First-principles data

Q: What does r2SCAN+rVV10 give for a gain peak (mostly the O-H stretch of hydrogen-bonded OH bonded to Si) in the infrared difference spectrum (after less before, reacting groups only, field normal to the surface, 20 cm-1 line width) of the step O-H* + HfCl4 → O-HfCl3* + HCl on Si(111), with one OH on each top Si atom (1.2 nm² cell) (remark: not checked against measurements; an idealized termination; the product may have lower forms)?
A: The infrared intensity gained (per cell, as that of one line of the same height) is 100 km/mol.